First-principles data

crystal	case	method	remark	r(N-Ga) at the TS, bond formed [Å]	r(Ga-F) at the TS, bond formed [Å]	r(Ga-N) at the TS, bond broken [Å]	F-Ga distance at the transition state, a bond that the reaction breaks, shorter of two [Å]	F-Ga interatomic distance at the saddle point, longer of two bonds the reaction breaks [Å]	lower bound on the barrier's imaginary frequency along the reaction coordinate at the transition state [1/cm]
fluorinated β-Ga2O3 (010) surface with an F coverage of 11.6 nm⁻²	ligand transfer F* + Ga(NMe2)3 → NMe2* + GaF(NMe2)2, which hands NMe2 to a top Ga atom (originally bonded to 3 F and 2 O), lateral cell area of 1.37 nm²	r2SCAN+rVV10	the surface is metastable, as it has a lower form	1.92	1.86	2.82	1.87	4.10	89